DFT-PBE predicts that a (010)-oriented orthorhombic CoNiGeSi surface (No. 26) (11.5 Å film) has a density of states within about 0.2 eV of the Fermi energy of 0.355 states/eV per atom. AM05 predicts that a neutral Al interstitial (Alᵢ) in trigonal ordered Ga₀.₅Al₀.₅N (No. 156) (36-atom cell) has a theoretical largest energy gap near the Fermi level of 1.370 eV and a theoretical E_gap (HOMO-LUMO) of 0.192 eV. DFT-PBEsol gives In on the Al site (In_Al) in rhombohedral ordered Ga₁.₅Al₀.₅O₃ (No. 146) (1 in 4) (remark: doubtful: it includes the strain energy of another functional's geometry) a substitution energy of 4.41 eV. HSE06@PBE predicts that a thin (110)-oriented layer of indium phosphide (InP) (about 12 Å thick, with As for the outermost P) has an ionization potential of 5.29 eV. DFT-PBEsol gives Sc3Al2N5 (Immm) (remark: doubtful) a total (electronic + ionic) dielectric constant of 54.3. DFT (LDA) gives the (001) surface of NiH (Fm-3m) (7.3 Å film) (remark: doubtful: it includes the strain energy of another functional's geometry) a γ_surf of 1.74 J m-2. vdW-DF-C09 gives In on the Ga site (In_Ga) (14-fold site) in rhombohedral Li₂RhPtGa₄ (No. 166) (under +2% of biaxial strain in the (0001) plane ({111} on the underlying cubic axes), 1 in 16) a density of states within about 0.4 eV of the Fermi energy of 0.328 states/eV per atom. PET-MAD-S 1.6 (machine-learned potential) gives a (001)-oriented monoclinic TiGeSi surface (No. 15) (8.7 Å film) a γ_surf of 1.69 J m-2. vdW-DF-C09 predicts that a (11-20)-oriented trigonal Nb₂CN surface (No. 156) (9.9 Å film) has a density of states within about 0.2 eV of the Fermi energy of 0.575 states/eV per atom. PET-OMAD-S (machine-learned potential) gives a (11-20)-oriented hexagonal Ge₃C surface (No. 186) (7.3 Å film) a γ_surf of 0.70 J m-2. PET-MAD-S 1.6 (machine-learned potential) gives hexagonal TaSiC₂ (No. 186) a softest optical mode frequency at q = 0 (negative if unstable) of 71.01 cm^-1. DFT-PBE gives spinel nickel germanate (remark: doubtful) a net magnetic moment μ of 0.57 Bohr magnetons per atom.